Simulation summary

[r2SCAN] BaSr3O8 (space group Fmmm), -2% uniaxial strain along [001]: calculated smallest direct gap = 2.616 eV
[vdW-DF-C09] AgZn₂InSe₄ (space group Pm, no. 6): formation energy = -0.42 eV/atom
[HSE06] Cr₂PdTe₆ (space group P-31m, no. 162), P = 4 GPa: calculated band gap = 0.00 eV
[PET-OMat-S (machine-learned potential)] TbPtSb (space group F-43m): volume = 24.3 Å³/atom